Hf0.5Zr0.5O2:La (6.25 cat%) in the monoclinic P21/c phase with compensating V_O on 1.56% of sites, epitaxial constraint: polar phase (111), biaxial strain -3%, orientation of lowest energy for this phase, 1 SQS, Hf15Zr15La2O63 by r²SCAN+rVV10 → effective coordination number (ECN) of La 5.8, average bond length of La 2.351 Å, effective coordination number (ECN) of Hf 6.5, average bond length of Hf 2.114 Å, effective coordination number (ECN) of Zr 6.5, average bond length of Zr 2.125 Å